Calculations on monoclinic MgTeO4 in P2/c with the Bethe-Salpeter equation (on r²SCAN's bands) yield a lowest singlet exciton binding energy from the Bethe–Salpeter equation of 0.544 eV and a ΔEST of 283.4 meV.
With r²SCAN+U, we obtain for rhombohedral Mn2NiCuO6 in R3 a maximum local magnetic moment of 2.60 μB, a saturation magnetization of 0.37 T and an energy of the lowest non-ferromagnetic order relative to the ferromagnetic state of -92 meV per magnetic atom.
In the lab, GaSe (P63/mmc) shows an electron mass of 0.5 m_e (hexagonal, in the basal plane). Calculations on β-gallium monoselenide in P6_3/mmc with r2SCAN meta-GGA yield a conduction-band effective mass of 0.18 m_e.
Calculations on rhombohedral PbSb2S4 in R-3m with r2SCAN meta-GGA yield a conduction-band effective mass of 0.27 m_e.
With r2SCAN meta-GGA, we obtain for tetragonal PbLi2SiO4 in I-42m a maximum electromechanical coupling coefficient k_t² of 9.3 %, a highest longitudinal piezoelectric stress constant of 2.09 C/m², a hydrostatic piezoelectric charge coefficient of 0.0 pC/N and a maximum thickness-shear electromechanical coupling coefficient k² of 83.8 %.
With HSE06+D3, we obtain for ZrCl2 in P-6m2 a net magnetization of 0.0 Bohr magnetons per atom.
With r²SCAN+rVV10, we obtain for tetragonal CrSe (chromium monoselenide) in P4_2/mmc a conduction-band effective mass of 0.61 m_e.
With HSE06, on the structure from r²SCAN, we obtain for orthorhombic HfRb2O3 in Cmcm an ε∞ (HSE06) of 2.87.
With r2SCAN meta-GGA, we obtain for PtInGa in F-43m a net magnetization of 0.0 Bohr magnetons per atom.
With r²SCAN+rVV10, we obtain for CsHg2ScCl6 in Cm a volumetric mass density of 4.82 g cm⁻³ and an atomisation energy per atom of 3.22 eV/atom.
Calculations on trigonal BiSbI6 in P312 with r²SCAN+D4 yield a ΔEf of -0.4 eV/atom.
Calculations on tetragonal BeN2O6 in I-42d with the Bethe-Salpeter equation for an X-ray absorption spectrum (on r²SCAN's bands) yield a BSE-calculated cross-section σ at the first peak of the beryllium K-edge NEXAFS spectrum of 0.900 Mb.
Calculations on tetragonal InCs2Te2Se2 in P-4m2 with r²SCAN+rVV10 yield a mean atomic volume of 36 Å³ per atom.
With HSE06 hybrid DFT, we obtain for hexagonal CdRbP in P6_3/mmc a net magnetization of 0.0 Bohr magnetons per atom.
Calculations on monoclinic In2O6C4 in C2/m with r²SCAN, of the electrons alone, at long wavelengths yield a Δn of 0.344 and a refraction index of 1.952.
Calculations on monoclinic NbCu2KS4 in P2 with r²SCAN+rVV10 yield a frequency of the softest optical mode at the Brillouin-zone center of 87 1/cm and a highest Γ-point phonon frequency including LO–TO splitting of 456 1/cm.
With r²SCAN+rVV10, we obtain for KZr2Te6 in Immm a mean atomic volume of 31 Å³ per atom.
Calculations on tetragonal IrYC2 in P4/nmm with r2SCAN meta-GGA yield a net magnetization of 0.0 Bohr magnetons per atom.
With r²SCAN+rVV10, for the best-conducting or the mean polarisation, we obtain for LuSi2 in P6/mmm a lowest plasmon energy for the most conductive or the average polarisation of 16.97 eV.
With rev-vdW-DF2, we obtain for tetragonal Zr5Te2 in I4/mmm a ΔEf of -0.5 eV/atom.
When PbTiO3 (P4mm) is measured, the density is 7.9 g/cm³ (single crystal). Calculations on cubic lead(II) titanate with r²SCAN+rVV10 yield a volumetric mass density of 8.33 g cm⁻³, a decomposition energy (negative if stable) of 19 meV/atom and an atomisation energy per atom of 5.90 eV/atom.
Calculations on triclinic Na3ThP3O11 in P-1 with r2SCAN meta-GGA yield a net magnetization of 0.0 Bohr magnetons per atom.
With r²SCAN+U, we obtain for monoclinic BiCoO3 (bismuth cobaltate) in Cc a net magnetization of 0.0 Bohr magnetons per atom.
With r²SCAN+rVV10, we obtain for trigonal ZnC5 in P-3m1 a volumetric mass density of 3.45 g cm⁻³, a decomposition energy (negative if stable) of 29 meV/atom, an atomisation energy per atom of 6.68 eV/atom and a DOS(EF) of 0.06 per eV per atom.